Calculated properties

We ran DFT-PBEsol on NaLiIn2O4 (space group I-4) and found that its static dielectric constant ε_0 is 7.8.

When Li2CdGeSe2Te2 (space group C2) is calculated with DFT (r2SCAN), the static dielectric constant ε_0 is 9.4.

As measured, Ca3Al2O6 (Pa-3) at ambient pressure has a static permittivity of 14.5 (ceramic, microwave frequency, sintered at 1425 C). When Ca3Al2O6 (space group I4/mmm) (at 6 GPa) is calculated with DFT (r2SCAN), the static dielectric constant ε_0 is 13.6.

We ran DFT-PBEsol on In3YSb2Se6 (space group Cm) (remark: doubtful) and found that its static dielectric constant ε_0 is 57.9.

We ran DFT-PBEsol on Cs2CdS2 (space group Ibam) (+1.6% (010) biaxial strain) and found that its static dielectric constant ε_0 is 10.4.

We ran r2SCAN+D3(BJ) on LaYCu2O4 (space group P-3m1) and found that its static dielectric constant ε_0 is 11.5.

When NaLiH4O2BrI (space group Pm) (at 4 GPa) is calculated with DFT (LDA), the static dielectric constant ε_0 is 7.0.

We ran DFT-PBEsol on AgCuCdSiS4 (space group I-4) (remark: doubtful) and found that its static dielectric constant ε_0 is 10.5.